Simulation summary

- CsO3Cl (space group #160), (11-20)-oriented surface, 12.7 Å film: HSE06@PBE E_vac − E_CBM 0.76 eV